trigonal Al2 C4 Ta3 Zr3 in P3m1, neutral tantalum vacancy (site 1 of 3), 36-atom cell by PBEsol => density of states within about 0.4 eV of the Fermi energy 0.273 states/eV per atom
Hf2Zr3NbN6 in P4mm, C substituting for N (next to 1 Hf and 5 Zr), 8.33% C by r2SCAN => density of states within about 0.4 eV of the Fermi energy 0.300 states/eV per atom